Computed values

AlMgLa3S7 in P6_3, no spin / HSE06 / calculated E_gap 3.36 eV
NbTlOBr4 in P4 / HSE06 / calculated E_gap 2.38 eV
GaZn3TlO6 in R3m / HSE06 / calculated E_gap 2.06 eV
Na2Ni3O6 in Cm / r²SCAN+U / calculated E_gap 0.51 eV
SnSrF6 in Fm-3m / PBE0 / calculated E_gap 8.88 eV
Cu2LiP2 in I4/mmm / r2SCAN / calculated E_gap 0.00 eV
BeAg2I4 in I-42m / HSE06 / calculated E_gap 3.60 eV
FeNa2IO6 in R3 / r2SCAN / calculated E_gap 1.63 eV